First-principles data

HSE06 hybrid DFT run on GaN, Cd incorporated on the Ga sublattice adjacent to a F interstitial, charge -1, spin 1/2, about C1 symmetry, nucleus: N with 4 Ga at 1.94 to 1.96 Å, 2.78 Å from the atom with the most spin finished: ¹⁴N isotropic hyperfine coupling constant = 11.3 MHz, ¹⁴N anisotropic hyperfine constant b (A∥ = a + 2b) = 4.58 MHz, CQ(¹⁴N) = 0.20 MHz, EFG asymmetry parameter η = 0.68, N↑ − N↓ in the atom's Voronoi cell = 0.084 electrons, spin-up minus spin-down s occupation in the atom's PAW sphere = 0.005 electrons
optB88-vdW//rev-vdW-DF2 run on NH2NH adsorbed on the MeCp-precovered Rh(111) surface (1.9 MeCp/nm²), 1.57 nm² cell (remark: the same calculation in rev-vdW-DF2 missed its lab check on clean surfaces; the clean surface's cell may differ in width) finished: change in adsorbate binding energy from the clean surface (positive = weakened, negative = strengthened) = 0.35 eV
r2SCAN meta-GGA run on wurtzite ZnO (P63mc), Ag on Zn's site next to Ga on Zn's site, in its lowest form at each charge (remark: not checked against measurements) finished: relaxation volume for q = +1, EF at the VBM = 7.7 Å³, relaxation volume ΔV_rel of the +1 charge state, Fermi energy at the conduction band edge = 9.3 Å³, rate of change of the formation energy with equibiaxial tensile strain in (001), charge +1, Fermi level at the top of the valence band = -127 meV/%, strain derivative of the defect formation energy for uniaxial stress along [100] (tensile strain positive), charge state +1, EF at the VBM, minimum over defect orientations = -58 meV/%, strain coefficient of the formation energy (tension positive) for uniaxial loading along [100] with free lateral relaxation, most positive over orientations, charge +1, Fermi level at EV = -17 meV/%
PBEsol + non-self-consistent spin-orbit coupling on rescaled r2SCAN geometries run on HfSi2 (Cmcm), freestanding 1.18 nm (110) film, 20 atomic layers, both faces Si-terminated and cut 0.38 Å above the next Si layer, 300 K, current along [001] (remark: not checked against measurements) finished: Sharvin conductance per width GSh/W at a Fermi-level offset of -0.2 eV = 4.87 G₀/nm, Sharvin conductance per width GSh/W at a Fermi-level offset of -0.1 eV = 4.03 G₀/nm, Sharvin conductance per width GSh/W at a Fermi-level offset of +0.1 eV = 5.00 G₀/nm, Sharvin conductance per width GSh/W at a Fermi-level offset of +0.2 eV = 4.81 G₀/nm
r2SCAN+rVV10 run on amorphous form of GaF3, reaction Ga(HCOO)3* → Ga vacancy + Ga(HCOO)3(g) at a top Ga atom (originally bonded to 5 F), 1.39 nm² cell (remark: not checked against measurements; one site of one small amorphous model) finished: ΔE_des of the etch product = 3.02 eV
HSE06 hybrid DFT run on Ga7AlAs8 (F-43m), Ca incorporated on the Ga sublattice, an ordered alloy, on the 24g site with 4 As neighbours at a mean 2.46 Å, with the pure elements as reservoirs (remark: not checked against measurements) finished: formation energy ΔEf with the Fermi level at the center of the bandgap = 0.58 eV, equilibrium charge state for a mid-gap Fermi level = -1 e, defect formation energy of the 0 charge state for EF at the valence band edge = 1.08 eV, defect formation energy of the -1 charge state for EF at the valence band edge = 1.32 eV
PBE0-D3(BJ)/SMD//B3LYP-D4 run on Ti-O bond-breaking step in wet etching of TiO2 (modeled by the Ti(OH)3-OTi(OH)3 cluster) by liquid water, 1 further explicit water, in pure water, hydrolysis (remark: this method missed its lab check; includes the metal's uptake of water; the metal may hold too few waters; forms with a further bridge, which can be much lower, were left out) finished: G_rel of the reactant complex (RC) at 25 °C, with the infinitely separated reactants set to zero = 3.5 kJ mol⁻¹, Gibbs free energy of activation for Ti–O bond cleavage at 25 °C relative to the separated reactants = 49.1 kJ mol⁻¹, free energy of the product complex with respect to the isolated reactants at 25 °C = 30.3 kJ mol⁻¹
HSE06 hybrid DFT run on Si, substitutional Bi adjacent to substitutional Sb, net spin 1 μB at charge +1 and 0 μB at charge 0 (remark: it has rearranged away from the named sites; the pair isn't bound at some charges; such values missed their lab check) finished: structural relaxation energy of the q = +1 state from the atomic positions of the q = 0 state = 0.43 eV
r2SCAN on HSE06 geometries run on monoclinic ZrO2, Mg incorporated on the Zr sublattice adjacent to Ta incorporated on the Zr sublattice, charge -2, spin 1/2, about C1 symmetry, nucleus: Zr with 7 O at 2.07 to 2.26 Å, 3.47 Å from the atom with the most spin (remark: hardly checked against measurements for such a metal; the isotropic part is numerically unsure by about 3 MHz; the isotropic part lacks core polarization; in a test radical the isotropic part was over 25% off the all-electron value) finished: a_iso(⁹¹Zr) = -4.65 MHz
HSE06 hybrid DFT run on near-interface Ga dangling bond (three As neighbours) with an extra Cl, Al2O3 on In0.5Ga0.5As(110), 1.1 Å into the In0.5Ga0.5As from interface 1, the upper (110) face of In0.5Ga0.5As against Al2O3 (remark: one site in one model; the site was built around H, so may be tight; a lower structure may be missing; the passivant also bonds to other atoms; not checked against measurements) finished: passivation reaction energy Er (products minus reactants) using Cl2 molecules as the reference, with the Fermi level halfway between the In0.5Ga0.5As band edges = -1.59 eV, HCl-based passivation reaction energy with 1/2 H2 by-product (negative if exothermic), Fermi energy at mid-gap of In0.5Ga0.5As = -0.61 eV
r2SCAN+rVV10 run on hydroxyl-covered (0001) face of alpha-Al2O3 with 15.3 bridged OH groups/nm², band of the C-O stretch of CO bonded to Ru (the higher in wavenumber of 2 such; one mode per cell) at the reacting site after the step Ru(chd)(CO)3 → Ru(chd)(CO)2* + CO (chd = 1,3-cyclohexadiene), 1.4 nm² cell (remark: not checked against measurements; the product may have lower forms) finished: IR intensity per cell from the dynamic dipole normal to the surface = 0.7 km/mol
optB88-vdW//rev-vdW-DF2 run on reaction Al(CH3CH(CH2)CH3)2(dmap)* → Al(CH3CH(CH2)CH3)2* + dmap* on Al/Cu-terminated θ-CuAl2(101), dmap: 1-dimethylamino-2-propoxide (remark: the same calculation in rev-vdW-DF2 missed its lab check; the surface itself rearranges; DFT didn't follow the whole path) finished: Ea from the adsorbed reactant = 1.13 eV, ETS − E(gas-phase reactant) = -0.79 eV